Crystal	Space group	System	Method	Remark	Maximum zone-center phonon frequency (no LO-TO splitting) [1/cm]
AgRbH2I4	I222, orthorhombic	-	r2SCAN+D3(BJ)	without LO-TO splitting	721
NaGaGeSeS3	P1	-	r²SCAN	without LO-TO splitting	394
NiLaCa2Sr	P4/mmm, tetragonal	-2.25% biaxial strain in (100), no Poisson relaxation	r²SCAN	without LO-TO splitting	206
AlNiCo2	P4/mmm, tetragonal	pressurized to 12 GPa	r²SCAN	without LO-TO splitting	391
AlGaCuHf	Pmmm, orthorhombic	-	N12	without LO-TO splitting	329
WC-type MoN	-	[11-20], [0001] shear strain component = +1.2%	GGA-PBEsol	without LO-TO splitting	526
AlNb5C2	P-6m2, hexagonal	-	PET-OMAD-S (machine-learned potential)	without LO-TO splitting	649
Cu3Au-type Pt3Zr	-	+1.5% biaxial strain in (001), no Poisson relaxation	r²SCAN	without LO-TO splitting	157
Fr2Ga2Bi2O	C2/m	-	r²SCAN	without LO-TO splitting	619
In3CuBa	I-4m2, tetragonal	-	HSE06	without LO-TO splitting	163
Mg2SeTe	I-42d, tetragonal	-	r²SCAN	without LO-TO splitting	306
Zr3SSe5	P3m1, trigonal	-	PET-OMat-S+D3(BJ) (machine-learned potential)	without LO-TO splitting	317
WAlGaO6	P-31c, trigonal	-	BEEF-vdW	without LO-TO splitting	786
KAcSe2	R-3m, rhombohedral	ε_biax = -2% in the (0001) plane	r²SCAN	without LO-TO splitting	154
Heusler AlRh2Hf	-	-	LDA	without LO-TO splitting	271
PbSrBa2Se4	P2/m, monoclinic	ε_biax = +1.5% in the (001) plane	r²SCAN	without LO-TO splitting	140